{"formula": "SiCO4", "sg": "Cc", "xc": "DFT-PBE", "ΔE_f [eV/atom]": -1.70}